| Crystal | Case | Theory | Rh-C distance in the transition state (breaking bond) [Å] | Magnitude of the transition state's imaginary frequency (rigid slab) [cm-1] | Net Bader charge on the adsorbate in the transition state [e] | Zero-point correction to the forward barrier [eV] |
|---|---|---|---|---|---|---|
| reaction Rh(MeCp)(chd)* → Rh(chd)* + (MeCp)* on Rh(211) precovered with 11.2 H per nm² | 1.78 nm² cell, chd: 1,3-cyclohexadiene | rev-vdW-DF2 | 2.61 | 29 | 0.13 | 0.00 |